DFT results

According to HSE03, LaZnAl2Sn [I4mm] has a DOS within ~0.2 eV of EF of 0.457 states/eV per atom.
According to PBEsol, Cd3GeS3Te [Amm2] (using the Cd3SnS3Te cell parameters) has a DOS within ~0.2 eV of EF of 0.095 states/eV per atom.
According to HSE06, Au8Li [I4/mmm] (using the Pt8Li cell parameters) has a DOS within ~0.2 eV of EF of 0.201 states/eV per atom.
According to r2SCAN, Ir3Cu2Zn3 [Immm] (using the Ni3Cu2Zn3 cell parameters) has a DOS within ~0.2 eV of EF of 0.627 states/eV per atom.
According to optPBE-vdW, Ti3Co3Cu4 [P3m1] has a DOS within ~0.2 eV of EF of 0.947 states/eV per atom, an electron spin polarization in an energy window around EF of -29.49 % and a largest local spin magnetic moment μ_spin of 1.600 Bohr magnetons.
At the SCAN level, Ag3In2Sn2 [I4mm] (-1% equibiaxial strain in (001)) shows a DOS within ~0.2 eV of EF of 0.288 states/eV per atom.
According to r2SCAN+D3(BJ), CaYCu2Sn2 [P-3m1] has a DOS within ~0.2 eV of EF of 0.441 states/eV per atom.
According to PBEsol, L10 VPt has a DOS within ~0.2 eV of EF of 0.701 states/eV per atom and a mean Fermi speed of 4.536 10⁵ m/s.
At the OFR2 level, CoFe2Ni5 [Cmmm] shows a DOS within ~0.2 eV of EF of 0.671 states/eV per atom, an electron spin polarization in an energy window around EF of -54.71 % and a largest local spin magnetic moment μ_spin of 2.833 Bohr magnetons.
At the r2SCAN level, W2Mo3Ni [Cm] shows a DOS within ~0.2 eV of EF of 0.778 states/eV per atom.
According to LDA (VWN), IrZn7 [Fm-3m] has a DOS within ~0.2 eV of EF of 0.424 states/eV per atom.
At the PBEsol level, ZrHfCu [P4/mmm] shows a DOS within ~0.2 eV of EF of 0.548 states/eV per atom and a relative energy E_rel (reference: P4/nmm structure) of -0.30 meV per atom.